Calculated properties

Calculations on the (0 1 0) surface plane of TiNi$_2$CuAl$_2$ (Amm2, No. 38) (6.3 Å film) with DFT-r2SCAN yield a density of states within about 0.2 eV of the Fermi level of 0.659 states/eV per atom.

With DFT-HSE06, we obtain for SrRuIrSi$_2$ (I-4m2, No. 119) a density of states within about 0.2 eV of the Fermi level of 0.345 states/eV per atom.